With rev-vdW-DF2, we obtain for the neutral point defect Ta_Mo (site 2 of 2) in TaMo2ReS8 (space group #25) (24-atom cell, from the pure elements) a defect formation energy of -0.44 eV.